We ran r²SCAN+U on MnVAsO6 (P312) and found that its heat of formation is -1.92 eV/atom.
When RePdPt7Pb (I4/mmm, no. 139) is calculated with the learned potential PET-MAD, at its own relaxed structure and not DFT's, the volume after relaxation with a machine learning potential is 15.96 Å^3/atom, the ML-potential energy of formation for structures optimised with the same potential is -0.067 eV/atom and the MLIP energy above competing phases (MLIP-relaxed structures) is 65 meV per atom.